DFT results

## adsorbate-free TiN(100) paired with non-crystalline SiO2 bearing 4.1 OH per square nanometre, initial uptake of tricarbonyl(trimethylenemethane)ruthenium after the inhibitor thiophene (100 Pa; a layer with a one-molecule gap in each cell wherever it stays), precursor partial pressure 10 Pa
transition-state theory on optB88-vdW//r2SCAN+rVV10 (no better than guessing on published processes) results
remark: r2SCAN+rVV10 missed its lab check on sticking probabilities; first steps on ideal surfaces, not a film's selectivity; one patch of a glass that a learned potential made; the limits are for a further step that takes 1 s or no time; the reference surface relaxed to a lower form; the slab has a lower form; this approach missed its lab check on selectivity
lower limit of log10 of the uptake rate on TiN(100) over that on SiO2 (150 °C): 2.8
lower limit of log10 of the uptake rate on TiN(100) over that on SiO2 (250 °C): -0.2
lower limit of log10 of the uptake rate on TiN(100) over that on SiO2 (350 °C): -2.0
upper limit of log10 of the uptake rate on TiN(100) over that on SiO2 (150 °C): 4.6
upper limit of log10 of the uptake rate on TiN(100) over that on SiO2 (250 °C): 6.3
upper limit of log10 of the uptake rate on TiN(100) over that on SiO2 (350 °C): 7.2